Computed values

Crystal	Space group	Case	Method	Mean density of states in a window of roughly ±0.2 eV centred on E_F [states/eV per atom]
AlB2N2P	Imm2	(100) surface, 6.4 Å film	PBE+D3	0.082